Simulation summary

Compound	Space group	System	Functional	Remark	Result
Ni<sub>3</sub>Nd<sub>4</sub>O<sub>8</sub>	#139	(101) surface plane, top layer NiO, then NiO and O and, on the other side, top layer NiO, then O	r2SCAN+U	-	average surface energy of the two slab faces 1.26 J m⁻²; filled surface-state level above E<sub>v</sub> 0.49 eV; mean tensile surface stress τ (in-plane average) 2.7 N/m
SnMgCu<sub>2</sub>Te<sub>4</sub>	#111	(110) surface plane, top layer MgSnTe<sub>2</sub>, then Cu<sub>2</sub>Te<sub>2</sub> and, on the other side, top layer Cu<sub>2</sub>Te<sub>2</sub>, then MgSnTe<sub>2</sub>	r2SCAN+rVV10	-	average surface energy of the two slab faces 0.51 J m⁻²; mean tensile surface stress τ (in-plane average) 0.5 N/m
Cr<sub>2</sub>GeC MAX phase	#194	(0001) surface plane, top layer Ge, then Cr and, on the other side, top layer Cr, then C	DFT-r2SCAN	-	average surface energy of the two slab faces 1.87 J m⁻²; mean tensile surface stress τ (in-plane average) 1.7 N/m
Zr7S12	P-1	(001) surface, ending in half a plane of Zr over 6 S and 6 Zr and, on the other side, ending in half a plane of Zr over 6 S	DFT-r2SCAN	-	average surface energy of the two slab faces 0.41 J m⁻²; mean tensile surface stress τ (in-plane average) -0.4 N/m
Zr2TiPd4As4	Pm	(100) surface, ending in half a plane of Ti over Pd	DFT-r2SCAN	-	average surface energy of the two slab faces 1.09 J m⁻²; mean tensile surface stress τ (in-plane average) -0.7 N/m
CuSi2P3	Cc	(11-1) surface, ending in 2 P over CuSi, 2 P and 2 Si and, on the other side, ending in CuSi over 2 P and 2 Si	DFT-r2SCAN	-	average surface energy of the two slab faces 1.04 J m⁻²; mean tensile surface stress τ (in-plane average) 0.9 N/m
TiZr<sub>2</sub>Te<sub>6</sub>	#12	(40-1) surface plane, top layer Te, then Te, Ti, Te and Zr and, on the other side, top layer Te, then Te, Zr, Te and Zr	r2SCAN+rVV10	-	average surface energy of the two slab faces 0.37 J m⁻²; mean tensile surface stress τ (in-plane average) 0.1 N/m
GaSr<sub>6</sub>N<sub>5</sub>	#193	(0001) surface plane, top layer a half layer of Sr, then 2 N and, on the other side, top layer a half layer of Sr, then GaN<sub>3</sub>	DFT-r2SCAN	The ionisation energy lies outside the usual range, so it may be wrong	average surface energy of the two slab faces 1.06 J m⁻²; mean tensile surface stress τ (in-plane average) 1.0 N/m